First-principles data

[r2SCAN+U] LiMg3VO5 [Cm, #8]: bulk modulus = 160 GPa